Computed values

ωB97M-V/C-PCM//B3LYP-D4 gives the breaking of the Si-N bond of Si(OSiH3)2(NH2)-NHSiH3 by HF together with HCl in water (silicon oxynitride cluster model) (associative mechanism, 3 additional explicit waters, preformed etchant complex at 1 mol/L) (remark: this method missed its lab check) a ΔG(separated reactants → reactant complex) at 25 °C of -24.9 kJ mol⁻¹, a Gibbs free energy difference ΔG at 25 °C of transition state 1 (Si-F formation accompanied by H transfer) with respect to the sum of the isolated reactants of -6.0 kJ mol⁻¹, a Gibbs free energy at 25 °C of adduct intermediate Int1 referenced to the infinitely separated reactants of -34.8 kJ mol⁻¹, a TS2 free energy referenced to the free reactants (H-transfer step, T = 25 °C) of -41.4 kJ mol⁻¹, a ΔG(IM2) relative to isolated reactants (adduct, T = 25 °C) of -61.4 kJ mol⁻¹ and a free energy of the Si–O bond-forming transition state TS3 relative to the isolated reactants at 25 °C of -48.1 kJ mol⁻¹.